When the (101) facet of K2SCl4Br2 in I4/m, tetragonal (thickness t = 22.7 Å) is calculated with HSE06, the ionisation energy is 6.6 eV. When the (010) facet of SrAgBiSe3 in P21/m, monoclinic (thickness t = 8.4 Å) is calculated with LDA, the ionisation energy is 5.4 eV. We ran HSE12s on the (010) surface of MgHgS2 in Pna21 (12.2 Å film) and found that its ionisation energy is 6.8 eV. We ran vdW-DF2 on the (11-20) facet of rhombohedral barium bismuthate in R-3, rhombohedral (thickness t = 9.3 Å) and found that its ionisation energy is 5.6 eV. We ran LDA+U on the (10-10) facet of Ba2NiF6 in P-3m1, trigonal (thickness t = 9.9 Å) and found that its ionisation energy is 5.0 eV. When the (100) surface of BaSrZr2O6 in I-42m (8.7 Å film) is calculated with TPSS, the ionisation energy is 5.8 eV. When the (100) facet of Ge2STe in P21/m, monoclinic (thickness t = 11.5 Å) is calculated with r2SCAN, the ionisation energy is 4.7 eV. When the (100) surface of Cd2SeTe in P4/nmm (8.3 Å film) is calculated with PBEsol+D3(BJ), the ionisation energy is 4.9 eV. We ran HSE12 on a (001) film of CsLiPbSe2 (about 10 Å thick (on the ordered crystal's own axes), with Rb for the outermost Cs) and found that its ionisation energy is 4.4 eV. When the (010) facet of SnGeSeTe in Cc, monoclinic (thickness t = 4.2 Å) is calculated with r2SCAN, the ionisation energy is 4.9 eV. When a (110) film of Cs2Ga2As2O (about 8 Å thick (on the ordered crystal's own axes)) is calculated with PBEsol, the ionisation energy is 3.1 eV. We ran r²SCAN+SOC on the (11-20) surface of IrF3 in R-3c (9.9 Å film) and found that its ionisation energy is 6.6 eV.